Computed values

compound; symmetry; case; theory; remark; result
Cu; #225; substitutional-interstitial F-O pair (F on the Cu site), supercell of 108 sites, pair distance 2.73 Å, 2 shared host neighbours, O with 6 neighbouring Cu; RPBE on rescaled r²SCAN geometries; "not checked against measurements; the interaction reaches far, so further shells and periodic images may matter"; binding energy (positive for attraction) 0.301 eV
(100) face of Si0.5Ge0.5, 2×1 reconstructed and covered with one hydrogen per dimer atom, after gaining 1.6 HF units per square nanometer; -; recoil ejection of F from the surface, momentum imparted along the outward normal to F lying 0.23 Å below the uppermost atom and held to the surface by 1 F-Si bond, 1.22 nm² surface cell at 0 K; RPBE on r²SCAN geometries; not checked against measurements; energy cost of removing a neutral fluorine atom with all atomic positions fixed 5.98 eV
α-cristobalite SiO2(101) with 4.9 single silanols per nm²; -; "surface Si atom (bonded to 3 O, and to Ge of the adsorbate; 1.7 Å below the adsorbate-free surface's top heavy atom) beside reacted GeH2 (turned into GeH3O (with OH from the slab, on Si)), coverage 0.61 per nm²"; r²SCAN+rVV10; other products may be lower; "d_min(Si–O) 1.62 Å; largest bond length d(Si–O) 1.63 Å; bond length between surface Si and adsorbate Ge 2.38 Å"
hydroxylated monoclinic ZrO2(-111) facet bearing 4.5 bridging OH groups per square nanometer; -; "reaction O-H* + Hf(NMe2)4 → O-Hf(NMe2)3* + HNMe2 (Hf(NMe2)4 = tetrakis(dimethylamido)hafnium) at a full inhibitor layer of (dimethylamino)trimethylsilane (bound by SiMe3(NMe2) + H* → SiC3H9* + C2H7N; 3.0 per nm²), surface cell area 1.33 nm², p = 10 Pa"; transition-state theory on optB88-vdW//r²SCAN+rVV10; "not checked against measurements; from a constrained structure, not a true saddle; the final products' energy is unknown; with estimated vibrations"; "log10 of the net rate per site in s⁻¹ at 150 °C, ignoring competing reactions -45.9; log10 of the net rate per site in s⁻¹ at 250 °C, ignoring competing reactions -38.7; log10 of the net rate per site in s⁻¹ at 350 °C, ignoring competing reactions -33.8"
non-crystalline Ga-Zn oxide of metal composition Ga:Zn = 1:5; -; "O atom (neighbours Ga at 1.85 Å (which has 3 O), Zn at 1.97 Å (4 O), Zn at 2.03 Å (4 O), Zn at 2.04 Å (4 O); 2.83 Å from the defect) at an O vacancy (charge +1; the missing O was bonded to 1 Ga and 2 Zn; nearest metals Ga at 1.7 Å, Zn at 1.9 Å, Zn at 2.0 Å, Ga at 3.1 Å and Zn at 3.2 Å)"; HSE06 on r²SCAN geometries; "not checked against measurements; a learned potential made the glass; this form is never the stable one in HSE06"; "isotropic component of the ¹⁷O hyperfine tensor -40.0 MHz; ¹⁷O hyperfine principal value (smallest in magnitude) -30.3 MHz; intermediate-magnitude principal value of the ¹⁷O hyperfine tensor -30.6 MHz; ¹⁷O hyperfine coupling Azz (largest-magnitude principal value) -59.1 MHz"
gas-phase dissociation AlCpCl⁺ → AlCp⁺ + Cl; -; -; ωB97M-V//ωB97X-D3(BJ); not checked against measurements; fragmentation energy at 0 K 4.57 eV
the aqueous oxidation of the Ge-H bond of Ge(SiH3)(OH)2-H (a cluster model of SiGe) by H2O2; -; 3 further explicit waters, etchant at 1 mol/L, one-step oxidation; PBE0-D3(BJ)/SMD//B3LYP-D4; "this method missed its lab check; the change with temperature is unreliable; B3LYP-D4 and ωB97M-V disagree, so the saddle may be misplaced; ωB97M-V's barriers for Ge and SiGe are far above those from measured etch rates"; decadic logarithm of the Eyring–Polanyi rate per bond in s⁻¹ at 80 °C with etchant at 1 mol dm⁻³ -7.1
gas-phase reaction Ti(NHtBu)(OMe)3 → Ti(NH2)(OMe)3 + Me2C=CH2; -; -; ωB97M(2)//PBE0-D3(BJ); not checked against measurements; molar enthalpy of reaction, Δ_rH_m, at 298 K 77.4 kJ/mol
gaseous SiH3F; -; name: fluorosilane; binary-encounter-Bethe (BEB) theory on Hartree-Fock orbitals with an ωB97M-V threshold; not checked against measurements; "total cross section for ionization by electron impact at 15 eV 0.440 Å²; total cross section for ionization by electron impact at 20 eV 1.41 Å²; total cross section for ionization by electron impact at 30 eV 3.11 Å²; total cross section for ionization by electron impact at 50 eV 4.49 Å²; total cross section for ionization by electron impact at 70 eV 4.84 Å²; total cross section for ionization by electron impact at 100 eV 4.79 Å²"
surface step NH3* + Cl* → NH2* + HCl* on the Al/Sc-terminated (111) face of Al3Sc; -; -; harmonic transition-state theory on RPBE//rev-vdW-DF2; -; "lg(kf/s⁻¹) at 200 °C, site-normalised, unit coverages -3.6; lg(kf/s⁻¹) at 300 °C, site-normalised, unit coverages -1.0; lg(kf/s⁻¹) at 400 °C, site-normalised, unit coverages 0.9; lg(k_rev/s⁻¹) at 300 °C, site-normalised, unit coverages 9.7"
gas-phase dissociative ionization e⁻ + SiHMe(OEt) → SiMe(OEt) + H⁺ + 2 e⁻; -; -; r²SCAN-D4//ωB97X-D3(BJ); not checked against measurements; thermochemical threshold at 0 K 16.09 eV
monoclinic HfO2; P21/c; N on O's site next to interstitial H, charge 0, at a 3-fold site of O, C1 symmetry, atom: the defect's H, with 1 N and 2 Hf as neighbours; DFT-r2SCAN; -; "H···O distance to the nearest acceptor that the N–H bond points toward 2.14 Å; N···O distance to the nearest acceptor that the N–H bond points toward 2.74 Å; donor–hydrogen–acceptor angle for N–H and the nearest acceptor it faces (O) 116 deg"
perovskite SrHfO3 with 1 Y and 1 Ta both substituting for Hf per 8 formula units; -; most stable ordering identified (P-1), optimized at zero stress; HSE06 on r²SCAN+rVV10 geometries; not checked against measurements; calculated bandgap energy 4.92 eV
gas-phase silylation TS for Ti(CH3)Cl3 + Si2H6 → Ti(SiH3)Cl3 + SiH3CH3; -; along the singlet reaction coordinate; ωB97X-D3(BJ); -; "d(Si–C) of the forming bond 2.17 Å; Mayer bond index for the forming Si-C bond 0.54"
amorphous 1:2:1 indium-gallium-zinc oxide; -; "O atom (bonded to 2 In and 1 Ga; 3.37 Å from the defect) at an O vacancy (charge 0; the missing O was bonded to 1 In and 2 Ga; nearest metals In at 1.6 Å, Ga at 1.7 Å, Ga at 2.1 Å, Ga at 3.5 Å and Ga at 3.7 Å)"; DFT-r2SCAN; "such values missed their lab check; a learned potential made the glass"; "¹⁷O quadrupolar coupling constant C_Q 4.99 MHz; asymmetry parameter η of the electric field gradient tensor 0.76"
beta-Ga2O3; #12; oxygen divacancy (Vac_O–Vac_O), at O sites with 3 Ga neighbors (average 1.91 Å) and 3 Ga neighbors (average 1.87 Å), spin moment 1 μB in the +3 charge state and 0 μB in the +2 charge state, with the +3 charge state in a metastable structure; HISS; "one charge is never the lowest (negative U); the pair isn't bound at some charges; such values missed their lab check"; "vertical emission energy for recombination of a conduction band electron with the defect in charge state +3 2.17 eV; vertical absorption energy for exciting an electron from the defect at charge +2 to the conduction band 5.37 eV"
gaseous MoI2; -; name: molybdenum diiodide; ωB97M-V without VV10//ωB97X-D3(BJ); -; μ_tot 2.75 D
initially clean TiN(100) with 8.4 Cl atoms added per nm²; -; recoil ejection of Cl from the surface, momentum imparted along the outward normal to the topmost atom, Cl, held to the surface by 1 Cl-Ti bond, 0.71 nm² surface cell at 0 K; r²SCAN molecular dynamics; not checked against measurements; "energy threshold for recoil-induced ejection (E_thr) 3.65 eV; minimum recoil energy for ejection over the removal energy at frozen geometry 1.02"
H interstitial in amorphous InGaZnO4 (cooling rate 270 K/ps); -; charge state -1, H bonded to Ga (1.67 Å) and In (2.34 Å), closest O 2.46 Å away from H; DFT-r2SCAN; "a learned potential made the glass; this method's wavenumbers just missed their lab check"; "highest harmonic wavenumber of H 1540 cm-1; Bader net charge on hydrogen -0.49 e"
a 5-atom Rh cluster on Ru(0001), with a quarter layer of O in hcp hollows (2×2); -; lowest form found, unreacted with the surface; DFT-PBEsol; "the same calculation in r2SCAN+rVV10 missed its lab check; a larger cell may hold a lower, longer shape; rests on an intact structure that is metastable against reacting with the surface"; detachment energy of one atom to an isolated adatom 1.16 eV
wurtzite-type AlN with beryllium substituted on 4.17% and hafnium on 4.17% of the cation sites; -; stress-free, single Al44Be2Hf2N48 special quasirandom structure, lowest-barrier path found without constraints for polarization reversal in 48 formula units; HSE06 on r²SCAN+rVV10 geometries; -; calculated bandgap energy (at the transition state) 4.78 eV
the gas-phase dissociative electron attachment e⁻ + BMe2(OH2) → BMe2⁻ + H2O; -; -; ωB97M-V//ωB97X-D3(BJ); not checked against measurements; thermochemical threshold at 0 K 0.13 eV
amorphous Al2O3; -; one Kr atom, at one cell's bottleneck, in a ring of 5 Al and 5 O atoms, centred 1.56 Å from the nearest atom of the undisturbed glass, closest contact Kr to O 2.46 Å; PBE0-D3(BJ) on r²SCAN+rVV10 geometries; "not checked against measurements; a learned potential made the glass; bonds of the glass change; one of the path's saddles is unconfirmed, so the barrier may be too low; a lower path may be missing; the top is approximate, as no saddle converged"; "activation energy of permeability (peak of the lowest-barrier path across the glass, gas-phase reference) 6.23 eV; diffusion barrier (highest point on the lowest-barrier path through the glass, relative to the lowest-energy site) 5.07 eV"
amorphous 5:1:3 indium-gallium-zinc oxide; -; "O atom (bonded to 2 In and 1 Ga; 2.90 Å from the defect) at an O vacancy holding one H (charge +1; as H on metal; the missing O was bonded to 3 In and 1 Zn; nearest metals In at 1.9 Å, In at 2.5 Å, In at 2.5 Å, Zn at 2.6 Å and In at 3.3 Å)"; HSE06 on r²SCAN geometries; "such values missed their lab check; a learned potential made the glass; includes a lasting rearrangement of the glass"; ¹⁷O quadrupolar coupling constant C_Q 4.95 MHz